Task: estimate the HSE result for LiSr2AlBi2H2 in P-4m2, No. 115.
Answer: calculated band gap 1.05 eV